Simulation summary

trigonal Ga$_2$NAs(11-20) (space group P3m1, #156), 3.6 Å thick film | PBEsol+D3(BJ) (remark: doubtful: it includes the strain energy of another functional's geometry) | surface formation energy: 0.5 J/m²
FeMoGe2 (space group P21), (001) surface, 9.8 Å film | PET-OMat-S (machine-learned potential) | surface formation energy: 1.8 J/m²
L11 CoPt(11-20), 9.3 Å thick film | MEAM (force field) | surface formation energy: 2.3 J/m²
TiCoSi (space group P-62m), (10-10) surface, 15.5 Å film | LDA (remark: doubtful: it includes the strain energy of another functional's geometry) | surface formation energy: 3.3 J/m²
SrGaAl2As (space group P3m1), (11-20) surface, 4.2 Å film | r²SCAN | surface formation energy: 0.7 J/m²
hexagonal NbVN$_2$(11-20) (space group P-6m2, #187), 5.7 Å thick film | PET-MAD-S 1.6 (machine-learned potential) | surface formation energy: 3.2 J/m²
trigonal Ti$_2$HfCN$_2$(10-10) (space group P-3m1, #164), 10.6 Å thick film | LDA | surface formation energy: 3.5 J/m²
tetragonal TiTaRu$_2$(110) (space group P4/mmm, #123), 8.7 Å thick film | r²SCAN | surface formation energy: 2.4 J/m²
zinc-blende niobium nitride(110), 6.7 Å thick film | r²SCAN | surface formation energy: 0.7 J/m²
In2CO (space group R3m), (11-20) surface, 7.4 Å film | r²SCAN (remark: doubtful: it includes the strain energy of another functional's geometry) | surface formation energy: 1.0 J/m²
tetragonal Li$_2$AgSn$_2$(001) (space group I4$_1$/amd, #141), 9.9 Å thick film | PBEsol | surface formation energy: 1.1 J/m²
IrCu (space group R-3m), (11-20) surface, 8.0 Å film | BLYP (remark: doubtful: it includes the strain energy of another functional's geometry) | surface formation energy: 1.6 J/m²